Calculated properties

| compound | case | theory | remark | E_B^F(Zr 3d, solid) − E_B^V(Zr 3d, ZrF4 gas) [eV] |
|---|---|---|---|---|
| a-ZrO2 between two TiN(001) contacts | Zr atom (bonded to 5 O at 2.05 to 2.14 Å and 1 N at 2.13 Å; 2.1 Å into the amorphous ZrO2 from the electrode's outer plane) in a stack | r2SCAN ΔSCF | atoms' shifts narrowly missed their lab check; one small model of the interface; the stack has a lower, rebuilt form; a final state screened by an electron from the metal, up to 1 eV under the poorly screened one; the oxide's binding energies are probably too high | -9.99 |